a Si dangling bond (backed by one Ge, one O and one Si) near the interface of SiO2 on Si0.5Ge0.5(001) strained to Si (0.7 Å into the Si0.5Ge0.5 from interface 2, total charge 0, reaction: Si-H + HF → Si-F + H2) was studied in RPBE + transition-state theory with a kT/h prefactor (remark: one path at one site in one model; the products have a lower arrangement; not checked against measurements), where its log10 of the backward rate constant in s⁻¹, including ZPE correction, at 125 °C equals -6.1 and its log10 of the backward rate constant in s⁻¹, including ZPE correction, at 400 °C equals 1.9.
Within RPBE + transition-state theory with a kT/h prefactor, an O vacancy near the interface of HfO2 on Si(001) (1.1 Å into the amorphous HfO2 from interface 1, the upper (001) face of Si against HfO2, total charge 0, reaction: the O vacancy + H2 → 2 H on its cations) (remark: one path at one site in one model; the bonds that change differ from those named; more than one step, with one saddle converged; not checked against measurements) is found to have a log10 of the backward rate constant in s⁻¹, including ZPE correction, at 125 °C of 1.1 and a log10 of the backward rate constant in s⁻¹, including ZPE correction, at 400 °C of 6.2.
Within r2SCAN + transition-state theory with a kT/h prefactor, a twofold-coordinated N with a dangling bond (bonded to two Si) near the Si₃N₄/Si(001) interface (1.6 Å into the amorphous Si3N4 from interface 1, total charge 0, reaction: N-H → bare N + H in a nearby bond) (remark: one path at one site in one model; the bonds that change differ from those named; the products have a lower arrangement; not checked against measurements) is found to have a log10 of the backward rate constant in s⁻¹, including ZPE correction, at 125 °C of 5.7 and a log10 of the backward rate constant in s⁻¹, including ZPE correction, at 400 °C of 8.9.
Within r2SCAN + transition-state theory with a kT/h prefactor, a regular N atom near the interface of Si4O5N2 on Si(001) (0.1 Å into the amorphous Si4O5N2 from interface 2, total charge +1, reaction: H in a bond of the channel → H on the interface's N) (remark: one path at one site in one model; not checked against measurements) is found to have a log10 of the backward rate constant in s⁻¹, including ZPE correction, at 125 °C of -7.9 and a log10 of the backward rate constant in s⁻¹, including ZPE correction, at 400 °C of 0.8.
Within RPBE + transition-state theory with a kT/h prefactor, a normal In–O bond near the Al₂O₃/In₀.₅Ga₀.₅As interface on the cation-terminated (001) face (0.5 Å into the amorphous Al2O3 from interface 1, the upper cation-terminated (001) face of In0.5Ga0.5As against Al2O3, total charge 0, reaction: among the atoms of In-O + HF, a step that breaks In-O and F-H and forms O-H) (remark: one path at one site in one model; a more direct path may be much lower; not checked against measurements) is found to have a log10 of the backward rate constant in s⁻¹, including ZPE correction, at 125 °C of -0.5 and a log10 of the backward rate constant in s⁻¹, including ZPE correction, at 400 °C of 5.2.
Within r2SCAN + transition-state theory with a kT/h prefactor, a Si dangling bond (backed by two Si and one O) near the interface of SiO2 on Si(001) (1.2 Å into the Si from interface 1, total charge 0, reaction: Si• + NH3 → Si-NH2 + H) (remark: one path at one site in one model; the bonds that change differ from those named; the released atom ends up bonded, not free; only one step of a longer route, starting from an intermediate; the products have a lower arrangement; not checked against measurements) is found to have a log10 of the backward rate constant in s⁻¹, including ZPE correction, at 125 °C of 9.0 and a log10 of the backward rate constant in s⁻¹, including ZPE correction, at 400 °C of 10.8.
Within RPBE + transition-state theory with a kT/h prefactor, a Si dangling bond (backed by three Si, a centre of the Pb family) near the interface of SiO₂ on fully strained Si₀.₇₅Ge₀.₂₅(110) (a_∥ = a_Si) (0.7 Å into the Si0.75Ge0.25 from interface 2, total charge 0, reaction: Si-H + H2O → Si-OH + H2) (remark: one path at one site in one model; the bonds that change differ from those named; the products have a lower arrangement; not checked against measurements) is found to have a log10 of the backward rate constant in s⁻¹, including ZPE correction, at 125 °C of 1.4 and a log10 of the backward rate constant in s⁻¹, including ZPE correction, at 400 °C of 6.3.
Within r2SCAN + transition-state theory with a kT/h prefactor, a C dangling bond (backed by three Si) near the interface of SiO2 on the polar faces of 4H-SiC (0.8 Å into the 4H-SiC from interface 2, the C face, (000-1), of 4H-SiC against SiO2, total charge +1, reaction: C-H → bare C + H on a nearby anion) (remark: one path at one site in one model; the products have a lower arrangement; the same calculation in HSE06 missed its lab check) is found to have a log10 of the backward rate constant in s⁻¹, including ZPE correction, at 125 °C of 10.7 and a log10 of the backward rate constant in s⁻¹, including ZPE correction, at 400 °C of 11.8.